Simulation summary

According to HSE06+D3, orthorhombic cyanogen chloride (space group Pmmn, #59) has an E_form of 0.35 eV/atom. At the r²SCAN level, orthorhombic MnNiSi (space group Pnma, #62) shows an atomic volume of 12.0 Å³ per atom. At the r²SCAN+DMFT at 600 K with a fixed double counting level, cubic FeRu6Sn14 (space group Im-3m, #229) (double counting: fixed, bands: r2scan, kelvin: 600) shows a relative DMFT spectral weight of the magnetic ions at the poorer gap edge (taken as 0 for no gap or a gap set by a wide band) of 0.00 %. At the r²SCAN+U level, LiCaCu3Os3O12 (space group R-3) shows an atomic volume of 10.4 Å³ per atom. At the r²SCAN level, monoclinic Ba3NF3 (space group P21/m, #11) shows a magnetization M of 0.00 Bohr magnetons per atom. According to r²SCAN, tetragonal LaAl4 (space group I4/mmm, #139) has a ρ_calc of 3.86 g/cm^3, an energy above the convex hull of competing phases of 5 meV atom⁻¹, a cohesion energy of 4.04 eV/atom and a DOS(EF) of 0.50 per eV per atom. In experiments on LaAl4 (I4/mmm), the density is 4.08 g/cm³ (tetragonal, X-ray density). According to r²SCAN+rVV10, hexagonal AlTiS3 (space group P63/mmc, #194) (remark: the magnetic order is undecided) has a maximum local moment m_max of 0.47 μB, a magnetization of 0.00 T, an absolute spin polarisation at the Fermi level of 0.00 % and an E(lowest non-FM order) − E(FM) of -2 meV per magnetic atom. According to r²SCAN+U, orthorhombic FeSbO3 (space group Pnma, #62) has an atomic volume of 11.8 Å³ per atom.